First-principles data

Calculations on W substituting for Hf near the interface of amorphous HfO$_2$ on single-layer WS$_2$ (within a-HfO$_2$, 2.8 Å beyond interface 1, first shell of 6 O) with HSE06+D3(BJ) (remark: one site in one model; one charge is only metastable; not converged with the cell's size; this method missed its lab check; includes rebonding) yield a vertical charge transition level (0 → +1, at the charge-0 geometry) above the valence band edge of monolayer WS$_2$ of 1.56 eV, a relaxation energy after the vertical transition from charge 0 to +1 of 1.40 eV and a ΔQ between the relaxed geometries of charge states +1 and 0 of 7.0 amu^½ Å.